DFT results

* PaKBr5 (C2/c, no. 15): r2SCAN+rVV10 effective mass of electrons 20.00 m_0
* NpGa2InCl6 (R3, no. 146): r2SCAN+rVV10 nearest-neighbour Ga–Cl distance 2.74 angstrom, nearest-neighbour Np–Cl distance 2.74 angstrom, nearest-neighbour In–Cl distance 3.06 angstrom
* V2PaThO8 (I-4, no. 82): r2SCAN+U nearest-neighbour V–O distance 1.81 angstrom, nearest-neighbour Pa–O distance 2.21 angstrom, nearest-neighbour Th–O distance 2.36 angstrom
* NaSrAmWO6 (Cm): r2SCAN energy above the convex hull 53 meV/atom, atomization energy per atom 5.78 eV atom⁻¹, theoretical density 7.86 g/cc, spin-orbit-corrected formation energy per atom -2.769 eV atom⁻¹
* PtCoSc3 (P-1, no. 2): r2SCAN calculated band gap including spin-orbit coupling 0.00 eV
* Cu2Ni2La3Ge2Si2 (Immm, no. 71): r2SCAN La 5d partial density of states at the Fermi level per eV per La atom 0.63, La 4f partial density of states at the Fermi level per eV per La atom 0.078, Ni 3d partial density of states at the Fermi level per eV per Ni atom 0.63, Cu 3d partial density of states at the Fermi level per eV per Cu atom 0.11, Ge 4s partial density of states at the Fermi level per eV per Ge atom 0.014, Ge 4p partial density of states at the Fermi level per eV per Ge atom 0.44
* SrSiF6 (R-3, no. 148): r2SCAN shifted to the HSE06 gap long-wavelength limit of the optical refractive index n∞ 1.39, high-frequency relative permittivity 1.92, refractive index at a wavelength of 589 nm 1.39, Δn (long-wavelength limit) 0.000, birefringence (λ = 589 nm) 0.000, Abbe number Vd 140
* Ga4Cu4Sc3 (Immm, no. 71): r2SCAN plasma frequency 3.85 eV, rms electron group velocity at EF 3.68 ×10⁵ m/s, bulk resistivity × electron mean free path 13.4 ×10⁻¹⁶ Ω m², ωp,min 3.59 eV, ħω_p (max) 4.14 eV, best-axis ρλ 12.0 ×10⁻¹⁶ Ω m²
* Sr2InAlO5 (Cmc21): r2SCAN shifted to the HSE06 gap index of refraction for a-polarized light (589 nm) 1.88, refractive index for 589 nm light polarised parallel to the b-axis 1.86, refractive index for 589 nm light polarised parallel to the c-axis 1.85
* Hf2Ru5GaB2 (P4/mbm): r2SCAN unscreened Drude plasma energy 3.62 eV, unscreened plasma energy (minimum over polarisation directions) 2.75 eV, lowest volume plasmon energy Ep 14.74 eV, solar absorptance αs (opaque) 49 %, VLT (10 nm film) 27 %, hyperbolic bandwidth 0.00 eV
* C8H7CuIN3 (P-1, no. 2): r2SCAN+rVV10 elastic modulus c44 6.9 GPa, elastic modulus c55 6.2 GPa, elastic modulus c66 11.0 GPa, elastic modulus c14 -0.7 GPa, elastic modulus c15 -1.4 GPa, elastic modulus c16 -6.0 GPa
* Zn4Pt2Ca3 (C2/m, no. 12): r2SCAN Bader volume averaged over Ca sites 14.1 Å3, Bader volume averaged over Pt sites 30.8 Å3, Bader volume averaged over Zn sites 20.8 Å3
* Mg2CaSr3Ba2Si4O16 (P3m1, no. 156): r2SCAN energy above the convex hull 7 meV/atom, atomization energy per atom 6.09 eV atom⁻¹, theoretical density 4.56 g/cc
* Rb3K2AuP2 (R-3m): r2SCAN+rVV10 shifted to the HSE06 gap calculated absorption threshold measured from the band-gap energy 0.47 eV, photon energy at which the direct absorption coefficient reaches 10 μm⁻¹ 2.49 eV, direct contribution to the absorption coefficient at 589 nm 0.044 per μm, photovoltaic efficiency limit of a 0.5 μm film from direct optical transitions 13.6 %
* Sc2Pd2Al (C2/c): r2SCAN R at λ = 450 nm 43 %, R at λ = 550 nm 50 %, R at λ = 633 nm 59 %, R at λ = 650 nm 60 %
* AgCu4 (P4/nmm, no. 129): r2SCAN Im ε_inter at ħω = 3 eV 5.3, Im ε_inter at ħω = 5 eV 5.8
* HgMg3Br8 (R-3m, no. 166): HSE06 calculated band-gap energy 2.8 eV
* SnGe2F6 (C2/c, no. 15): r2SCAN+rVV10 bulk modulus B 15 GPa
* AlRbCs2Cl6 (Fm-3m, no. 225): r2SCAN+rVV10 volume per atom 31 Å^3/atom
* LaRuP (P213): r2SCAN Im ε_inter at ħω = 3 eV 12, Im ε_inter at ħω = 5 eV 7.9
* PuLi2Na3O6 (C2/m, no. 12): r2SCAN energy above the convex hull 8 meV/atom, atomization energy per atom 4.46 eV atom⁻¹, theoretical density 5.20 g/cc, spin-orbit-corrected formation energy per atom -2.290 eV atom⁻¹
* La4GeSbSe2 (P2/m): r2SCAN+rVV10 volume-normalised absorption cross-section of a small spherical particle in water over 400–700 nm 13 μm²/μm³, volume-normalised absorption cross-section of a small spherical particle in water over 700–1350 nm 6.7 μm²/μm³
* Nd4N2Se3 (C2/c, no. 15): r2SCAN elastic modulus c11 126 GPa, elastic modulus c12 44.4 GPa, elastic modulus c13 48.3 GPa, elastic modulus c22 139 GPa, elastic modulus c23 50.6 GPa, elastic modulus c33 95.9 GPa
* MnRb2CsH6 (Fm-3m, no. 225): r2SCAN average QTAIM charge of Cs 0.74 e, average QTAIM charge of Rb 0.80 e, average QTAIM charge of Mn 1.02 e, average QTAIM charge of H -0.56 e